- (110)-oriented triclinic potassium manganese mercury chloride K$_2$MnHgCl$_6$ surface in P$\bar{1}$, 3.6 Å film: GAM (remark: not the ground state) electron affinity 3.58 eV
- (11$\bar{2}$0)-oriented rhombohedral CuGePS surface in R3m, 9.3 Å film: HISS electron affinity 4.70 eV
- RbEuS2 in R-3m, (11-20) surface, 8.3 Å film: HSE06 electron affinity 3.74 eV
- RbLiZnO2 in I-4m2, (100) surface, 5.2 Å film: r2SCAN+D3(BJ) electron affinity 2.19 eV
- (100)-oriented orthorhombic scandium silver selenide ScAgSe$_2$ surface in P2$_1$2$_1$2$_1$, 9.9 Å film: PBEsol electron affinity 4.46 eV
- tetragonal Rb$_2$TeCl$_6$ (rubidium hexachlorotellurate) in I4/m, (101)-oriented surface, 11.8 Å film: LDA electron affinity 3.75 eV
- Pb4SnS5 in C2/m, (010) surface, 8.3 Å film: HSE06 electron affinity 3.06 eV
- KGeNO in Pca21, (100) surface, 8.6 Å film: HISS+SOC electron affinity 1.63 eV
- (110)-oriented cubic strontium osmium hydride Sr$_2$OsH$_6$ surface in Fm$\bar{3}$m, 5.3 Å film: HSE06 electron affinity 1.51 eV
- (010)-oriented orthorhombic Al$_2$BAs$_3$ surface in Imm2, 11.4 Å film: LDA electron affinity 4.11 eV
- Pb7Se6Te in C2/m, (100) surface, 13.6 Å film: r2SCAN electron affinity 3.45 eV
- Mg$_2$Al$_2$S$_2$Se$_3$, ultrathin sheet: TPSS electron affinity 3.03 eV